First-principles data

W2Mo3S3Se7 (space group Cm), atomically thin sheet, 1 layer by DFT (r2SCAN) (remark: doubtful: it includes the strain energy of another functional's geometry) => formation energy -0.77 eV/atom
palladium ditelluride (PdTe2) (space group Pa-3) by DFT (PBE) => formation energy -0.28 eV/atom [observed: PdTe2 (P-3m1): formation enthalpy = -75.75 kJ/mol (298.15 K, solution calorimetry)]
ZrS (space group P4/nmm) by PET-OMAD-S (machine-learned potential) => formation energy -1.63 eV/atom
YSbO4 (space group P2/c) by DFT (r2SCAN) (remark: doubtful: it includes the strain energy of another functional's geometry) => formation energy -2.67 eV/atom
Sn3S5Se (space group Cm) by r²SCAN+D3(BJ) (remark: doubtful: it includes the strain energy of another functional's geometry) => formation energy -0.57 eV/atom
YZnAsO (space group P4/nmm) by DFT-LDA (remark: doubtful: it includes the strain energy of another functional's geometry) => formation energy -2.02 eV/atom
HfSnSiGeO8 (space group Cmm2) by DFT (PBEsol) => formation energy -2.39 eV/atom
Sb4Se3S3 (space group C2/m) by DFT-LDA (remark: doubtful: it includes the strain energy of another functional's geometry) => formation energy -0.29 eV/atom
Li2ZrSiO5 (space group P4/nmm) by DFT (PBEsol) => formation energy -2.88 eV/atom
CdCoC2O6 (space group R-3) by DFT (PBE) => formation energy -1.25 eV/atom
MnPtSe4, atomically thin sheet by DFT-LDA (remark: doubtful: it includes the strain energy of another functional's geometry) => formation energy -0.24 eV/atom
MgZn3O4 (space group R3m) by SevenNet-l3i5 (machine-learned potential) => formation energy -1.73 eV/atom
TiCrC2 (space group R-3m) by DFT (PBEsol) => formation energy -0.44 eV/atom
TiSnO4 (space group Cmmm) by MACE-MPA-0+D3(BJ) (machine-learned potential) => formation energy -2.55 eV/atom
Ga6As5N (space group P31m) by PET-MAD-S 1.6 (machine-learned potential) => formation energy -0.37 eV/atom
Ta3CrTe4Se4, atomically thin sheet by DFT (r2SCAN) (remark: not the ground state; doubtful: it includes the strain energy of another functional's geometry) => formation energy -0.56 eV/atom
InAlO3 (space group R-3c) by DFT (PBEsol) (remark: doubtful: it includes the strain energy of another functional's geometry) => formation energy -2.32 eV/atom
HfZr2CN2 (space group P3m1) by r²SCAN+rVV10 (remark: doubtful: it includes the strain energy of another functional's geometry) => formation energy -1.80 eV/atom
BaCaCu4O4 (space group I-4m2) by DFT (PBE) => formation energy -1.36 eV/atom
Pt5PdSi3 (space group C2) by PET-OMat-S (machine-learned potential) => formation energy -0.71 eV/atom
TiNbC2 (space group R-3m) by DFT (PBEsol) => formation energy -0.81 eV/atom
Li3PSeS3 (space group Cm) by SevenNet-0+D3(BJ) (machine-learned potential) => formation energy -0.96 eV/atom
Ti3AlO6 (space group R3) by MACE-MPA-0 (machine-learned potential) => formation energy -3.01 eV/atom
HfGe2TiO8 (space group I-4) by DFT (PBE) => formation energy -2.37 eV/atom
Rb3AuGe4 (space group Pmmn) by DFT (r2SCAN) (remark: doubtful: it includes the strain energy of another functional's geometry) => formation energy -0.32 eV/atom
GaAl2 (space group Immm) by rev-vdW-DF2 (remark: doubtful: it includes the strain energy of another functional's geometry) => formation energy 0.03 eV/atom
LiCaMg3B3N6 (space group R-3m) by DFT-LDA (remark: doubtful: it includes the strain energy of another functional's geometry) => formation energy -1.09 eV/atom
Ge3Si (space group C2/m) by DFT (PBEsol) => formation energy 0.01 eV/atom
Ti2NCl (space group P-3m1) by MACE-MPA-0 (machine-learned potential) (remark: doubtful: it relaxed to a cell whose proportions differ from the given one's by over 8%) => formation energy -1.32 eV/atom
Sc2Sb2S3Te3 (space group Cm), sheet, 1 layer by PET-OMAD-S (machine-learned potential) (remark: doubtful: it includes the strain energy of another functional's geometry) => formation energy -0.76 eV/atom
WGeSi (space group C2/m) by PET-MAD-S 1.6 (machine-learned potential) => formation energy -0.07 eV/atom
TiMoC (space group I-4m2) by DFT-LDA (remark: doubtful: it includes the strain energy of another functional's geometry) => formation energy -0.41 eV/atom